rev-vdW-DF2//r²SCAN+rVV10 predicts that Si(110) bearing one H per top Si atom, following adsorption of 9.6 H per nm² (1.25 nm² cell) (remark: a rebuilt layer, which a real surface needn't reach; r2SCAN+rVV10 missed its lab check on level shifts) has a shift of the vacuum level from the unmodified surface (against the potential deep in the slab) of 0.05 eV. RPBE//r²SCAN+rVV10 gives HF-dosed hydroxylated m-HfO2(001), 7.6 bridging OH/nm² before dosing and 1.9 HF/nm² adsorbed (1.05 nm² cell) a shift of the vacuum level from the unmodified surface (against the potential deep in the slab) of -0.17 eV.